Calculated properties

LiAsO2 (space group P4/nmm, no. 129); DD-RSH-CAM; calculated Eg: 1.85 eV
Ti5Ge2Si3 (space group P2/m), at 4.5 GPa; PET-OMat-S (machine-learned potential); V/N: 14.5 Å³/atom
C20H16Br2 (space group P-1, no. 2), at 1.5 GPa; rVV10; directional harmonic mean hole mass ⟨1/mh*⟩⁻¹: 2.834 m_e
In6TeSe2S3 (space group P3m1, no. 156), -3% uniaxial strain along [11-20], other dimensions held; revPBE0 (remark: doubtful); calculated Eg: 1.22 eV